Simulation summary

interstitial O in a non-crystalline In-Ga-Zn mixed oxide (In:Ga:Zn = 2:3:1 by moles of metal) (site relaxing to an O–O peroxide dimer in the 0 charge state, with neighbors Ga at 1.97 Å and In at 2.33 and 2.58 Å on one end, In at 2.29 and 2.43 Å on the other) was studied in r2SCAN meta-GGA (remark: a learned potential made the glass; not checked against measurements, and a related check on crystals missed; a single hole may be bound too weakly; one site in one model), where its effective correlation energy U_eff equals -0.34 eV. Within r²SCAN+rVV10, a surface Ga atom (bonded to 3 O, and to C of the adsorbate; 2.2 Å below the adsorbate-free surface's top heavy atom) beside intact adsorbed CO on a-InGaZnO$_4$ functionalized with OH at 6.9 groups/nm² (surface coverage 0.86 nm⁻²) (remark: one small patch, and a learned potential made the glass; the surface is metastable, as it has a lower form; at best metastable, as a reacted form is lower; a bond of the surface opens) is found to have a shortest Ga–O bond length of 1.82 angstrom, a maximum bond distance r$_{max}$(Ga–O) of 1.91 angstrom and a length of the Ga-C bond to the adsorbed species of 2.00 angstrom. An ordered monolayer of the sulfonic acid C18H38O3S (R-SO3H → RSO3* + H*, R = octadecyl, H* on a surface anion) on pristine (101) face of TiO$_2$ in the anatase structure (5.17 × 10¹⁴ molecules/cm², 2 per cell) was studied in rev-vdW-DF2 (remark: not checked against measurements), where its reaction energy per molecule relative to the uncoated surface and gas-phase molecules (negative = favorable) equals -2.90 eV and its area-normalised energy of reaction between the uncoated substrate and the vapour (negative when exothermic) equals -15.0 eV/nm². Within r2SCAN meta-GGA, interstitial Li paired with C on the Si site in low quartz (silica) (charge +1, C2 symmetry, local vibrational mode: the 2nd highest of 3, in a phonon gap) is found to have a kinetic energy distribution (KED) fraction for the more strongly contributing of 2 O atoms located 1.43 Å from the defect C of 0.21, a kinetic energy distribution (KED) fraction for the more strongly contributing of 2 O atoms located 1.36 Å from the defect C of 0.17, a KE(O)/KE(mode) for O at 1.43 Å from defect C (lower ratio of 2 such atoms) of 0.15, a kinetic energy distribution (KED) fraction for the C atom in the defect of 0.13 and a KE(O)/KE(mode) for O at 1.36 Å from defect C (lower ratio of 2 such atoms) of 0.12. wurtzite AlN with Ca on 8.33% of the cation sites and Si on 8.33% of the cation sites ((0001) film at 0% biaxial strain, one quasi-random Al40Ca4Si4N48 cell) was studied in r2SCAN meta-GGA (remark: not checked against measurements), where its lattice constant a equals 3.145 angstrom and its c-axis length equals 5.041 angstrom. the 180° domain wall on (21-30) in wurtzite ZnS (an IDB* with a kink every 2½ cells, whose step moves those kinks, at +2% biaxial strain across the polar axis) was studied in HSE06 on r²SCAN+rVV10 geometries (remark: not checked against measurements), where its DW energy equals 132.2 mJ/m² and its Peierls energy barrier for one-step translation of the whole domain wall equals 74.4 mJ/m². O$_3$ on the hydroxylated (001) facet of monoclinic-phase HfO$_2$ bearing 7.6 bridging OH nm⁻² (not dissociated, surface concentration 0.95E14 cm-2) was studied in r²SCAN+rVV10, where its d$_{min}$(O_ads-Hf_surf) equals 2.33 angstrom, its shortest hydrogen bond donated by surface O-H groups, H···O distance equals 2.16 angstrom and its largest Δr(O–O) upon adsorption equals 0.086 angstrom. Within r²SCAN + T-matrix and Boltzmann transport, C on the O site in β-gallium oxide (threefold-coordinated O site with two tetrahedral Ga neighbors, +4 charge state, C displaced off-site (interstitial–vacancy-like), free-carrier scattering neglected, directionally averaged) (remark: this method missed its lab check on dopants that give free carriers; the defect's scattering is probably a little low; rough, as a distortion around the defect is nearly unstable) is found to have a κ$_L$ at room temperature with 1 × 10¹⁷ defects/cm³ of 18.7 W/m-K, a lattice thermal conductivity at room temperature for a defect concentration of 1 × 10¹⁸ cm⁻³ of 18.4 W/m-K, a lattice thermal conductivity at room temperature for a defect concentration of 1 × 10¹⁹ cm⁻³ of 16.3 W/m-K, a κ$_L$ at room temperature with 1 × 10²⁰ defects/cm³ of 9.57 W/m-K and a lattice thermal conductivity at room temperature for a defect concentration of 1 × 10²¹ cm⁻³ of 4.04 W/m-K.